{"formula": "C10H10F6IN2P", "sg": "No. 12", "xc": "rVV10", "remark": "doubtful", "hole conductivity effective mass (directional harmonic mean) [m_0]": 1.610}
{"formula": "Ba2ScBiO6", "sg": "No. 148", "case": "in the Pb2ScBiO6 lattice", "xc": "TPSS", "remark": "doubtful", "hole conductivity effective mass (directional harmonic mean) [m_0]": 2.243}
{"formula": "CClN", "sg": "I4mm", "case": "at 4.5 GPa", "xc": "BLYP+D3", "hole conductivity effective mass (directional harmonic mean) [m_0]": 1.169}
{"formula": "CsIH6", "sg": "R-3m", "xc": "MS1", "hole conductivity effective mass (directional harmonic mean) [m_0]": 0.538}
{"formula": "Ga2TeS", "sg": "No. 160", "xc": "PBEsol+D3", "hole conductivity effective mass (directional harmonic mean) [m_0]": 0.245}
{"formula": "orthorhombic KCNS", "case": "under uniaxial strain of +3% in the [100] direction", "xc": "PBEsol", "remark": "doubtful", "hole conductivity effective mass (directional harmonic mean) [m_0]": 1.545}
{"formula": "wurtzite ZnTe", "sg": "P63mc", "case": "-2% uniaxial strain along [11-20]", "xc": "PBEsol", "hole conductivity effective mass (directional harmonic mean) [m_0]": 0.229, "strain energy E_s [meV/atom]": 2.597, "uniaxial stress (+ tensile, − compressive) [GPa]": -1.388, "expt.": "unstrained ZnTe (zincblende, F-43m): hole mass = 0.65 m_e (300 K)"}
{"formula": "Mg2Hg2ZnTe5", "sg": "No. 160", "case": "R3m chemical order, 12% hetero-pairs", "xc": "OFR2", "hole conductivity effective mass (directional harmonic mean) [m_0]": 0.164}
{"formula": "C6H4N2O", "sg": "No. 14", "case": "at 1 GPa", "xc": "mTASK", "remark": "doubtful", "hole conductivity effective mass (directional harmonic mean) [m_0]": 4.235}
{"formula": "NaBaHgBi", "sg": "No. 216", "case": "(111) in-plane biaxial strain of +1%", "xc": "HSE06", "remark": "doubtful", "hole conductivity effective mass (directional harmonic mean) [m_0]": 0.944}
{"formula": "Hg3Zn4Te7", "sg": "Cm", "xc": "PBEsol", "remark": "doubtful: the gap is so narrow that the bands may be inverted", "hole conductivity effective mass (directional harmonic mean) [m_0]": 0.060}
{"formula": "Y2O2Te", "sg": "I4/mmm", "case": "+1% biaxial strain in the (110) plane", "xc": "EV93", "hole conductivity effective mass (directional harmonic mean) [m_0]": 0.442}
{"formula": "Hf2N2Se", "sg": "P63/mmc", "case": "+1.6% biaxial strain in the (0001) plane, other dimensions held", "xc": "r2SCAN", "hole conductivity effective mass (directional harmonic mean) [m_0]": 0.423, "strain energy E_s [meV/atom]": 9.693, "mean in-plane stress σ_∥ (positive = tensile) [GPa]": 6.487}
{"formula": "CsKCa2As2", "sg": "No. 99", "xc": "LDA+SOC", "hole conductivity effective mass (directional harmonic mean) [m_0]": 0.642, "G_H [GPa]": 9.20, "VRH-averaged elastic modulus E [GPa]": 24.63, "elastic tensor component C11 [GPa]": 50.04, "elastic tensor component C12 [GPa]": 7.74}
{"formula": "Mg3Hg5S8", "sg": "No. 160", "case": "at 3 GPa", "xc": "PBEsol", "hole conductivity effective mass (directional harmonic mean) [m_0]": 0.186}
{"formula": "post-perovskite MgGeO3", "sg": "Cmcm", "case": "+1% biaxial strain in the (001) plane", "xc": "r2SCAN", "remark": "doubtful", "hole conductivity effective mass (directional harmonic mean) [m_0]": 1.667}
{"formula": "Li12As2BiP", "sg": "No. 44", "case": "under uniaxial strain of -3.6% in the [010] direction", "xc": "PBEsol+D3(BJ)", "remark": "doubtful", "hole conductivity effective mass (directional harmonic mean) [m_0]": 0.416}
{"formula": "RbKNaBi", "sg": "No. 186", "xc": "r2SCAN", "hole conductivity effective mass (directional harmonic mean) [m_0]": 0.641, "median optical transition energy [eV]": 2.620}
{"formula": "BaCu2GeS4", "sg": "No. 121", "xc": "PBEsol", "hole conductivity effective mass (directional harmonic mean) [m_0]": 0.818, "median optical transition energy [eV]": 4.470}
{"formula": "C20H28Cl2O4", "sg": "No. 14", "xc": "PBEsol+D3(BJ)", "remark": "doubtful", "hole conductivity effective mass (directional harmonic mean) [m_0]": 5.686}
{"formula": "CCl3F3Ge", "sg": "No. 12", "xc": "HSE06+D3(BJ)", "remark": "doubtful", "hole conductivity effective mass (directional harmonic mean) [m_0]": 4.592}
{"formula": "SrPbBi4O8", "sg": "No. 8", "case": "in the BaSrBi4O8 lattice", "xc": "r2SCAN", "hole conductivity effective mass (directional harmonic mean) [m_0]": 3.059}
{"formula": "BaZn2Si2O7", "sg": "No. 63", "xc": "PBEsol", "hole conductivity effective mass (directional harmonic mean) [m_0]": 2.515, "median optical transition energy [eV]": 10.80}
{"formula": "Na2FeC5N6H4O3", "sg": "No. 58", "xc": "MS1", "remark": "doubtful", "hole conductivity effective mass (directional harmonic mean) [m_0]": 5.522}
{"formula": "In2Ga3P4As", "sg": "No. 8", "case": "at 4 GPa", "xc": "PBEsol", "hole conductivity effective mass (directional harmonic mean) [m_0]": 0.184}
{"formula": "Cs4TaNb3N8", "sg": "No. 81", "xc": "LAK", "hole conductivity effective mass (directional harmonic mean) [m_0]": 0.656}
{"formula": "Na2ZnBr4", "sg": "No. 65", "case": "(001) in-plane biaxial strain of -1%", "xc": "HSE06", "remark": "doubtful", "hole conductivity effective mass (directional harmonic mean) [m_0]": 3.690}
{"formula": "Pt5PdS12", "sg": "No. 12", "xc": "r2SCAN+D3(BJ)", "hole conductivity effective mass (directional harmonic mean) [m_0]": 1.708}
{"formula": "KNa2Ag3O6", "sg": "C2/m", "xc": "r2SCAN", "hole conductivity effective mass (directional harmonic mean) [m_0]": 1.777}
{"formula": "Cs2PdTeO6", "sg": "No. 164", "xc": "r2SCAN-L", "remark": "doubtful", "hole conductivity effective mass (directional harmonic mean) [m_0]": 5.697}
{"formula": "BeHg2Zn2S5", "sg": "C2221", "xc": "PBEsol", "hole conductivity effective mass (directional harmonic mean) [m_0]": 0.312}
{"formula": "NaAg3TiTe4", "sg": "No. 215", "xc": "PBEsol+SOC", "hole conductivity effective mass (directional harmonic mean) [m_0]": 0.444}